DFT results

- Rb16Hg7CrF32 (rubidium mercury chromium fluoride) (#123): r2SCAN0 (remark: the magnetic order is undecided) magnetization M 0.1 Bohr magnetons per atom
- La2MgSnO6 (lanthanum magnesium tin oxide) (#148): hybrid DFT (HSE06) magnetization M 0.0 Bohr magnetons per atom
- Ti2Ir6B (titanium iridium boride) (#225): DFT (r2SCAN) magnetization M 0.0 Bohr magnetons per atom
- Sc3CuSi2 (scandium copper silicide) (#62): r2SCAN+rVV10 magnetization M 0.0 Bohr magnetons per atom